Simulation summary

We ran transition-state theory on optB88-vdW//r2SCAN+rVV10 on the reaction O-H* + HfCp(OMe)3 → O-Hf(C5H5)(OMe)2* + MeOH (HfCp(OMe)3 = (cyclopentadienyl)trimethoxohafnium) at a full inhibitor layer of acetic acid (bound by AcOH + OH* → C2H3O2* + H2O; 3.4 per nm²) on a-SiO2 with a surface OH coverage of 4.1 per nm² (1.45 nm² cell, gas at 10 Pa) (remark: not checked against measurements; one patch of a glass that a learned potential made; the slab has a lower form; with estimated vibrations) and found that its log10(net TOF / s⁻¹) at 150 °C, without competing reactions is -0.6, its log10(net TOF / s⁻¹) at 250 °C, without competing reactions is -1.7 and its log10(net TOF / s⁻¹) at 350 °C, without competing reactions is -2.4.